| formula | symmetry | case | theory | remark | result | observed |
|---|---|---|---|---|---|---|
| TiZrMo2Si2 | No. 107 | in the TiZrTa2Si2 lattice | r²SCAN | - | calculated band-gap energy 0.00 eV | - |
| MgSO4 | I-4 | - | MACE-MPA-0+D3(BJ) (machine-learned potential) | - | formation enthalpy -2.13 eV per atom | MgSO4 (orthorhombic): formation enthalpy = -1284.9 kJ/mol, or -2.2195 eV/atom (298 K) |
| aluminum monoxycarbide | No. 166 | - | MACE-MPA-0 (machine-learned potential) | - | mean atomic volume 10.3 Å3/atom | - |
| Ta3PdZn2 | No. 123 | - | HSE | - | C33 263.2 GPa; C44 134.2 GPa; Poisson's ratio (Hill) 0.286; aggregate compressional wave velocity VP 4.693 km/s; vt (polycrystal) 2.571 km/s; elastic-constant Debye temperature TD 338.9 K | - |
| α-lead(II) oxide | No. 129 | +0.8% strain applied along the [100] axis | r²SCAN+rVV10 | - | total energy per atom referenced to zero strain 0.005 meV/atom; uniaxial stress (+ tensile, − compressive) 0.011 GPa | - |
| SrRhGa | P4/nmm | -1.5% biaxial strain in the (001) plane | DFT-LDA | - | density of states within about 0.2 eV of the Fermi energy 0.352 states/eV per atom; total energy per atom referenced to zero strain 4.215 meV/atom; half-trace of the in-plane stress tensor (compression negative) -1.945 GPa | - |
| In2NAs | No. 156 | +3% equibiaxial strain in (10-10) | rSCAN | - | density of states within about 0.2 eV of the Fermi energy 0.179 states/eV per atom | - |
| NbRuMo4 | No. 156 | - | HISS | - | mean atomic volume 15.3 Å3/atom | - |
| LaLuY2O6 | Pm | +1% uniaxial strain along [100] | PET-OMAD-S (machine-learned potential) | doubtful: it relaxed to a cell whose proportions differ from the given one's by over 8% | mean atomic volume 14.1 Å3/atom | - |
| Cd3HgSTe3 | P3m1 | - | SOGGA11 | - | reciprocal of the direction-averaged inverse hole effective mass 0.280 m₀; GH 12.51 GPa; Young's modulus (Voigt–Reuss–Hill average) 32.91 GPa; C11 49.29 GPa; C12 24.13 GPa | - |
| Ta3NbRe2 | No. 123 | - | HSE | - | density of states within about 0.2 eV of the Fermi energy 0.352 states/eV per atom; GH 128.3 GPa; Young's modulus (Voigt–Reuss–Hill average) 330.0 GPa; C11 462.0 GPa; C12 180.7 GPa; C13 161.8 GPa | - |
| AlGaSnI6 | No. 146 | -0.5% strain applied along the [1-100] axis | HSE06+D3(BJ) | - | mean atomic volume 38.2 Å3/atom | - |